Calculations on gaseous YBr3 (name: yttrium tribromide) with PBE0-D3(BJ)//ωB97X-D3(BJ) (remark: not checked against measurements) yield a vertical ionisation energy (VIE) of 10.15 eV, an adiabatic ionisation energy of 9.69 eV, a vertical electron affinity of 1.58 eV, an adiabatic EA of 1.68 eV and a first VDE of the corresponding monoanion of 1.80 eV.
With r2SCAN-D4//ωB97X-D3(BJ), we obtain for gaseous WOCl4(OMe2) (name: tetrachloro(dimethyl ether)oxotungsten) (remark: not checked against measurements) a vertical ionisation energy (VIE) of 9.89 eV, an adiabatic ionisation energy of 9.63 eV, a vertical electron affinity of 2.77 eV, an adiabatic EA of 3.04 eV and a first VDE of the corresponding monoanion of 3.21 eV.
Calculations on gaseous Zn(CF3) (name: (trifluoromethyl)zinc) with B2GP-PLYP-D3(BJ)//ωB97X-D3(BJ) (remark: not checked against measurements) yield a vertical ionisation energy (VIE) of 8.54 eV, an adiabatic ionisation energy of 8.22 eV, a vertical electron affinity of 1.49 eV, an adiabatic EA of 1.73 eV and a first VDE of the corresponding monoanion of 2.09 eV.
Calculations on gaseous CrCl2 (name: chromium dichloride) with ωB97M-V//ωB97X-D3(BJ) (remark: not checked against measurements) yield a vertical ionisation energy (VIE) of 10.11 eV, an adiabatic ionisation energy of 9.81 eV, a vertical electron affinity of 2.13 eV, an adiabatic EA of 2.53 eV and a first VDE of the corresponding monoanion of 2.65 eV.
With PBE0-D3(BJ)//ωB97X-D3(BJ), we obtain for gaseous Rh(CO)4 (name: tetracarbonylrhodium) (remark: not checked against measurements) a vertical ionisation energy (VIE) of 7.56 eV, an adiabatic ionisation energy of 6.70 eV, a vertical electron affinity of 2.02 eV, an adiabatic EA of 2.70 eV and a first VDE of the corresponding monoanion of 3.49 eV.
Calculations on gaseous Si(CF3)4 (name: tetrakis(trifluoromethyl)silane) with r2SCAN-D4//ωB97X-D3(BJ) (remark: not checked against measurements) yield a vertical ionisation energy (VIE) of 11.78 eV and a first VDE of the corresponding monoanion of 3.23 eV.
With B2GP-PLYP-D3(BJ)//ωB97X-D3(BJ), we obtain for gaseous InMe2Ph (name: dimethyl(phenyl)indium) (remark: not checked against measurements) a vertical ionisation energy (VIE) of 8.79 eV, an adiabatic ionisation energy of 8.01 eV, an adiabatic EA of 0.42 eV and a first VDE of the corresponding monoanion of 1.17 eV.
With ωB97M-V//ωB97X-D3(BJ), we obtain for gaseous SnFI (name: fluoroiodotin) (remark: not checked against measurements) a vertical ionisation energy (VIE) of 9.56 eV, an adiabatic ionisation energy of 9.10 eV and an adiabatic EA of 1.56 eV.
With B2GP-PLYP-D3(BJ)//ωB97X-D3(BJ), we obtain for gaseous CI2 (name: diiodomethylene) a vertical ionisation energy (VIE) of 8.59 eV and an adiabatic ionisation energy of 8.00 eV.
With r2SCAN-D4//ωB97X-D3(BJ), we obtain for gaseous BF (name: boron monofluoride) (remark: this method's mean absolute error is over its lab check's limit) a vertical ionisation energy (VIE) of 10.76 eV.
With PBE0-D3(BJ)//ωB97X-D3(BJ), we obtain for gaseous Ni(allyl) (name: (allyl)nickel) (remark: not checked against measurements) a vertical ionisation energy (VIE) of 6.87 eV, an adiabatic ionisation energy of 6.76 eV, a vertical electron affinity of 0.66 eV, an adiabatic EA of 0.70 eV and a first VDE of the corresponding monoanion of 0.76 eV.
Calculations on gaseous Al(iBu)2 (name: diisobutylaluminium) with B2GP-PLYP-D3(BJ)//ωB97X-D3(BJ) (remark: not checked against measurements) yield a vertical ionisation energy (VIE) of 6.55 eV, a vertical electron affinity of 0.55 eV, an adiabatic EA of 0.99 eV and a first VDE of the corresponding monoanion of 1.24 eV.